Calculated properties

| Crystal | Symmetry | System | Theory | Remark | Result |
|---|---|---|---|---|---|
| AlH(CH3)2I* → AlH(CH3)I* + CH3* on Al-terminated θ-CuAl2(001) | - | - | rev-vdW-DF2 | - | r(Al···C) of the scissile bond in the transition structure 2.18 Å; magnitude of the TS imaginary frequency with the slab atoms held fixed 48 cm-1; q_Bader(ads) at the TS -1.14 e; ZPE(TS) − ZPE(reactant state) -0.01 eV |
| NH2⁺ + SnCl2(NH2) + 2e⁻ fragmentation channel of gas-phase SnCl2(NH2)2 under electron impact | - | - | PBE0-D3(BJ)//ωB97X-D3(BJ) | not checked against measurements | thermochemical reaction threshold ΔE(0 K) 13.98 eV |
| C | #227 | Mg_C, ground-state structure at each charge state q | r2SCAN | - | isotropic elastic dipole in charge state -2 with the Fermi level at the VBM (positive for lattice expansion) 32.0 eV |
| bare TiN(100) surface | - | reaction IMe → C5H7N2* + H* (by C-H scission, with the H going to the surface's N; IMe = 1,3-dimethylimidazol-2-ylidene), 1.16 nm² supercell, gas pressure 10 Pa | transition-state theory on optB88-vdW//r²SCAN+rVV10 | r2SCAN+rVV10 missed its lab check on sticking probabilities; the product can fall back, so it assumes a further step that takes 1 s; with estimated vibrations | log10(net TOF / s⁻¹) at 150 °C, without competing reactions -10.9; log10(net TOF / s⁻¹) at 250 °C, without competing reactions -9.4; log10(net TOF / s⁻¹) at 350 °C, without competing reactions -9.9; log10(net TOF / s⁻¹) at 450 °C, without competing reactions -10.6 |
| p(2×1)-O/Mo(110) (0.5 ML, threefold hollow) | - | surface Mo atom (bonded to 2 O and 10 Mo, and to Cl of the adsorbate; 1.1 Å below the adsorbate-free surface's top heavy atom) beside reacted BCl3 (split into BCl2 (on Mo and O) and Cl (on Mo)), surface coverage 0.89 nm⁻² | PBEsol ΔSCF on r²SCAN+rVV10 geometries | its lab check passed, but had no case like this; other products may be lower | BE(Mo 3d5/2) relative to the Fermi edge with single-line experimental calibration 228.29 eV; Mo 3d5/2 binding energy shift relative to the substrate peak 0.40 eV |
| interstitial O in amorphous Ga-Zn oxide (Ga:Zn = 1:5) | - | charge 0, as a peroxide ion, with O bonded to Zn at 1.94 Å, Zn at 2.00 Å, and O bonded to Zn at 1.96 Å, Zn at 1.97 Å | r2SCAN | a learned potential made the glass | bond length d(O-O) 1.497 Å; highest defect-mode frequency in the harmonic, fixed-host approximation 852 cm-1; avg. Bader charge per atom of that O -0.70 e |
| ZnTe | F-43m | interstitial O, in the growth that favours it most, with chemical potentials relative to the elements of -2.27 eV for O | r²SCAN+rVV10 with HSE06 band edges | a lower state may be missing; not checked against measurements | formation energy in the 0 charge state with the Fermi level at the valence band maximum 1.88 eV; formation energy in the -2 charge state with the Fermi level at the valence band maximum 4.33 eV; ΔHf (EF = E_VBM + Eg/2) 1.88 eV |
| hexagonal ReB2 | - | - | HSE06 | not checked against measurements | specific Sharvin conductance, (0001) plane 0.845 ×10¹⁵ S/m²; specific Sharvin conductance, (10-10) plane 0.434 ×10¹⁵ S/m²; specific Sharvin conductance, (11-20) plane 0.425 ×10¹⁵ S/m²; specific Sharvin conductance, (10-11) plane 0.550 ×10¹⁵ S/m²; ballistic conductance per area, mean over all planes 0.644 ×10¹⁵ S/m² |